{"formula": "defect complex of an oxygen vacancy and an added hydrogen atom near the a-Al₂O₃/a-InGa₃Zn₂O₈ heterointerface", "case": "2.0 Å into the a-Al₂O₃ from interface 1", "xc": "HSE06 hybrid DFT", "remark": "one site in one model; the defect moves or rebonds away from this site; an unsure charge correction; a lower structure may be missing; the passivant doesn't stay bonded at the defect; includes a wider rearrangement of the stack; not checked against measurements", "H binding energy relative to interstitial H 4.1 Å into a-Al₂O₃, positive if bound, E_F at the VBM of a-InGa₃Zn₂O₈ [eV]": 0.35, "E_B, positive when bound, relative to interstitial H 4.1 Å deep in amorphous Al₂O₃, E_F = E_CBM of amorphous InGa₃Zn₂O₈ [eV]": 0.35}